Computed values

| Crystal | Case | Method | Remark | Minimum O–Ir bond length [angstrom] | Longest O–Ir bond [angstrom] | Surface–adsorbate O–Ru bond length [angstrom] |
|---|---|---|---|---|---|---|
| O-covered Ir(111) (0.25 ML, fcc sites, 2×2) | surface O atom (bonded to 2 Ir, and to Ru of the adsorbate; 0.4 Å above the adsorbate-free surface's top heavy atom) beside the adsorbed product of the step Ru(EtCp)2 → Ru(EtCp)* + EtCp*, coverage = 0.98/nm2 | r²SCAN+rVV10 | the product may have lower forms | 2.05 | 2.11 | 2.01 |